Computed values

When Ir2Rh4Al3Cd3 [Pmmm] is calculated with HSE03+SOC, the DOS within ~0.4 eV of E<sub>F</sub> is 0.274 states/eV per atom.
When gallium(III) antimonide (GaSb) [Pa-3, no. 205] (-1.6% isotropic strain within the (111) plane) is calculated with PET-OMAD-S (machine-learned potential), the energy relative to the unstrained structure is 3.719 meV/atom and the mean in-plane stress (negative in compression) is -1.423 GPa.
We ran r²SCAN+SOC on TiNbPd<sub>4</sub> [C2/m, no. 12] and found that its DOS within ~0.2 eV of E<sub>F</sub> is 0.706 states/eV per atom.
We ran HSE on U<sub>2</sub>SbN<sub>2</sub> [P-3m1, no. 164] and found that its magnetic moment is 0.64 μ_B/atom.
When TiW<sub>2</sub>Mo<sub>4</sub>Al [R3m, no. 160] (+1% [0001] uniaxial strain) is calculated with r²SCAN, the DOS within ~0.4 eV of E<sub>F</sub> is 0.808 states/eV per atom, the energy relative to the unstrained structure is 1.154 meV/atom and the uniaxial tensile stress (negative in compression) is 2.560 GPa.
When Sc<sub>2</sub>SbSe [R-3m, no. 166] is calculated with DFT-LDA, the DOS within ~0.2 eV of E<sub>F</sub> is 0.478 states/eV per atom, the average v<sub>F</sub> is 4.910 10⁵ m/s, the Voigt–Reuss–Hill shear modulus is 49.11 GPa, the VRH-averaged elastic modulus E is 123.5 GPa, the C<sub>11</sub> is 143.2 GPa and the C<sub>12</sub> is 42.48 GPa.
When Mo<sub>4</sub>IrRhCu<sub>2</sub> [P4/mmm, no. 123] (-3% isotropic strain within the (001) plane) is calculated with GGA-PBEsol, the DOS within ~0.2 eV of E<sub>F</sub> is 0.966 states/eV per atom, the energy relative to the unstrained structure is 33.71 meV/atom and the mean in-plane stress (negative in compression) is -14.27 GPa.
We ran GGA-PBEsol on LiAuF<sub>2</sub> [R-3m, no. 166] and found that its directional harmonic mean hole mass ⟨1/m<sub>h</sub>*⟩⁻¹ is 0.549 m₀, its Voigt–Reuss–Hill shear modulus is 22.88 GPa, its VRH-averaged elastic modulus E is 61.81 GPa, its C<sub>11</sub> is 100.5 GPa and its C<sub>12</sub> is 38.54 GPa.
When Ti<sub>5</sub>RuFe<sub>4</sub> [P4/mmm, no. 123] (+2.4% axial strain along [110] at fixed cross-section) is calculated with DFT-LDA, the DOS within ~0.2 eV of E<sub>F</sub> is 0.388 states/eV per atom.
When NbW<sub>2</sub>Re<sub>4</sub> [I4mm, no. 107] is calculated with GGA-PBEsol, the E<sub>form</sub> is 0.09 eV per atom.
We ran PET-OMat-S (machine-learned potential) on Sc<sub>3</sub>Ag<sub>3</sub>MnSe<sub>8</sub> [R-3m, no. 166] and found that its cell volume per atom is 23.2 Å³/atom.
We ran DFT-LDA on CoW [Pm-3m, no. 221] (in the unit cell of CoFe) and found that its DOS within ~0.2 eV of E<sub>F</sub> is 1.318 states/eV per atom, its average v<sub>F</sub> is 4.623 10⁵ m/s and its largest local spin magnetic moment μ<sub>spin</sub> is 0.000 μ_B.